Relaxed structures from a DFT study of one impact of a neutral 25 eV Ar atom on TiN(111), with a full layer of O in the places of the next N; incident along the normal, on a line that passes 0.46 Å from O 0.9 Å above the top and 1.34 Å from Ti at the top

They can include metastable forms, forms that only their symmetry keeps from distorting, and reference structures, such as a clean host or a free molecule. Many lattices were held, and may come from another functional. Learned potentials proposed many of the starting structures, and made any amorphous part.

A slab after an impact (63 N, 42 O and 84 Ti atoms), relaxed in r2SCAN with the first 63 atoms held:
189
Lattice="-12.9344 -4.4806 0 10.3475 -8.9612 0 0 0 23.2" pbc="T T F"
O -3.449 -11.948 2
O -0.862 -10.455 2
O 4.311 -10.455 2
O -3.449 -8.961 2
O 1.725 -8.961 2
O 6.898 -8.961 2
O -6.036 -7.468 2
O -0.862 -7.468 2
O 4.311 -7.468 2
O -8.623 -5.974 2
O -3.449 -5.974 2
O 1.725 -5.974 2
O 6.898 -5.974 2
O -11.21 -4.481 2
O -6.036 -4.481 2
O -0.862 -4.481 2
O 4.312 -4.481 2
O -8.623 -2.987 2
O -3.449 -2.987 2
O 1.725 -2.987 2
O -0.862 -1.494 2
Ti -1.725 -11.948 2.95
Ti -4.311 -10.455 2.95
Ti 0.862 -10.455 2.95
Ti -6.898 -8.961 2.95
Ti -1.725 -8.961 2.95
Ti 3.449 -8.961 2.95
Ti 8.623 -8.961 2.95
Ti -4.311 -7.468 2.95
Ti 0.862 -7.468 2.95
Ti 6.036 -7.468 2.95
Ti -6.898 -5.974 2.95
Ti -1.725 -5.974 2.95
Ti 3.449 -5.974 2.95
Ti -9.485 -4.481 2.95
Ti -4.311 -4.481 2.95
Ti 0.862 -4.481 2.95
Ti -6.898 -2.987 2.95
Ti -1.725 -2.987 2.95
Ti 3.449 -2.987 2.95
Ti -4.311 -1.493 2.95
Ti 0.862 -1.494 2.95
N 0 -11.948 4.17
N -2.587 -10.455 4.17
N 2.587 -10.455 4.17
N -5.174 -8.961 4.17
N 0 -8.961 4.17
N 5.174 -8.961 4.17
N -7.761 -7.468 4.17
N -2.587 -7.468 4.17
N 2.587 -7.468 4.17
N 7.761 -7.468 4.17
N -10.347 -5.974 4.17
N -5.174 -5.974 4.17
N 0 -5.974 4.17
N 5.174 -5.974 4.17
N -7.761 -4.481 4.17
N -2.587 -4.481 4.17
N 2.587 -4.481 4.17
N -5.174 -2.987 4.17
N 0 -2.987 4.17
N -2.587 -1.494 4.17
N 0 0 4.17
Ti -3.449 -11.947 5.42
Ti -6.036 -10.452 5.418
Ti -0.861 -10.455 5.42
Ti 4.31 -10.454 5.418
Ti -3.449 -8.961 5.42
Ti 1.724 -8.961 5.418
Ti 6.899 -8.962 5.421
Ti -6.036 -7.467 5.419
Ti -0.861 -7.468 5.421
Ti 4.312 -7.467 5.42
Ti -8.623 -5.974 5.417
Ti -3.449 -5.975 5.42
Ti 1.724 -5.973 5.42
Ti -11.21 -4.479 5.417
Ti -6.037 -4.481 5.418
Ti -0.862 -4.48 5.418
Ti 4.311 -4.479 5.418
Ti -8.623 -2.988 5.418
Ti -3.449 -2.989 5.418
Ti 1.723 -2.985 5.418
Ti -0.862 -1.495 5.417
N 3.448 -8.961 6.65
N 6.036 -7.468 6.649
N -6.899 -2.989 6.649
N 3.449 -2.988 6.65
N -4.311 -1.495 6.649
N -1.725 -11.948 6.651
N -4.312 -10.455 6.651
N 0.862 -10.456 6.651
N -6.898 -8.961 6.651
N -1.725 -8.961 6.653
N 8.623 -8.961 6.65
N -4.311 -7.468 6.651
N 0.862 -7.469 6.651
N -6.899 -5.975 6.651
N -1.726 -5.976 6.652
N 3.447 -5.975 6.65
N -9.486 -4.481 6.652
N -4.311 -4.482 6.651
N 0.862 -4.482 6.652
N -1.724 -2.989 6.65
N 0.862 -1.494 6.651
Ti -0.003 -11.949 7.885
Ti -2.587 -10.458 7.887
Ti 2.586 -10.459 7.878
Ti -5.171 -8.962 7.883
Ti 0 -8.963 7.885
Ti 5.176 -8.963 7.883
Ti -7.761 -7.469 7.885
Ti -2.589 -7.469 7.889
Ti 2.583 -7.471 7.879
Ti 7.754 -7.467 7.878
Ti -10.348 -5.978 7.886
Ti -5.176 -5.977 7.885
Ti -0.002 -5.979 7.885
Ti 5.172 -5.978 7.881
Ti -7.759 -4.484 7.885
Ti -2.586 -4.483 7.884
Ti 2.587 -4.481 7.884
Ti -5.173 -2.987 7.879
Ti -0.001 -2.987 7.885
Ti -2.588 -1.497 7.877
Ti -0.001 -0.001 7.879
N -3.45 -11.949 9.121
N -0.863 -10.458 9.123
N 4.311 -10.456 9.118
N -3.451 -8.964 9.124
N 1.724 -8.963 9.121
N 6.897 -8.962 9.119
N -6.036 -7.468 9.123
N -0.861 -7.467 9.124
N 4.312 -7.469 9.12
N -8.623 -5.975 9.122
N -3.449 -5.976 9.124
N 1.724 -5.977 9.121
N 6.897 -5.977 9.12
N -11.212 -4.48 9.122
N -6.036 -4.481 9.121
N -0.865 -4.482 9.123
N 4.31 -4.484 9.121
N -8.623 -2.987 9.121
N -3.449 -2.987 9.119
N 1.723 -2.988 9.122
N -0.864 -1.495 9.12
Ti -1.72 -11.948 10.382
Ti 0.864 -10.451 10.371
Ti -4.307 -10.449 10.373
Ti -6.901 -8.958 10.366
Ti -1.725 -8.96 10.36
Ti 3.449 -8.961 10.363
Ti 8.625 -8.96 10.367
Ti -4.312 -7.469 10.375
Ti 0.856 -7.465 10.381
Ti 6.037 -7.466 10.376
Ti -6.904 -5.98 10.374
Ti -1.726 -5.976 10.377
Ti 3.446 -5.971 10.378
Ti -9.484 -4.483 10.368
Ti -4.318 -4.489 10.363
Ti 0.863 -4.476 10.36
Ti -6.896 -2.988 10.375
Ti -1.726 -2.989 10.384
Ti 3.446 -2.985 10.365
Ti -4.315 -1.496 10.368
Ti 0.866 -1.496 10.37
O 0 -11.95 11.302
O -2.59 -10.463 11.303
O 2.59 -10.457 11.3
O -5.177 -8.967 11.303
O 0.005 -8.964 11.304
O 5.177 -8.96 11.298
O -7.76 -7.47 11.303
O -2.589 -7.468 11.304
O 2.589 -7.471 11.299
O 7.758 -7.472 11.297
O -10.349 -5.973 11.302
O -5.175 -5.975 11.303
O 0 -5.978 11.302
O 5.173 -5.98 11.3
O -7.759 -4.478 11.301
O -2.586 -4.477 11.302
O 2.588 -4.488 11.302
O -5.173 -2.985 11.3
O -0.007 -2.985 11.302
O -2.587 -1.494 11.297
O -0.003 0 11.301
